Calculated properties

InGaZnO$_4$ in the amorphous state, O atom (bonded to 1 In, 1 Ga and 1 Zn; 3.14 Å from the defect) at an O vacancy holding one H (charge -1; as H on metal; the missing O was bonded to 1 In, 1 Ga and 1 Zn; nearest metals Zn at 2.0 Å, In at 2.1 Å, Ga at 2.2 Å, Ga at 2.6 Å and Ga at 2.9 Å)
functional: LAK on r2SCAN geometries
remark: such values missed their lab check; a learned potential made the glass; it may ionize in a larger cell; metals trap two of the electrons, and in HSE06 such forms are almost never as stable as charge +1
¹⁷O quadrupolar coupling constant C_Q: 4.38 MHz